Calculated properties

We ran GGA-PBEsol on BaSnCO (P3m1) and found that its lowest optical phonon at the zone centre (negative if imaginary) is 65.93 cm⁻¹.
When defect chalcopyrite zinc indium telluride is calculated with GGA-PBEsol, the lowest optical phonon at the zone centre (negative if imaginary) is 48.36 cm⁻¹.